First-principles data

r²SCAN+rVV10 gives AsH3 on free-standing graphene (coverage 0.77 per nm², intact) a closest-contact distance between adsorbate As and surface C atoms not bonded to each other of 3.43 Å and a largest As-H bond length change upon adsorption of 0.002 Å.